DFT results

Bi2MnSnO6 (space group R3) | r2SCAN+U | magnitude of the spin contribution to the manganese magnetic moment in the presence of SOC: 4.17 Bohr magnetons
Hf3Pt12Sn (space group P4/mmm) | r²SCAN | theoretical electronic band gap Eg with SOC included: 0.00 eV
Nb3Ag (space group Cmmm) | r²SCAN | incompressibility: 156 GPa
C2H14N2O6P2 (space group P21/c) | r2SCAN+rVV10 | theoretical Eg (direct): 6.66 eV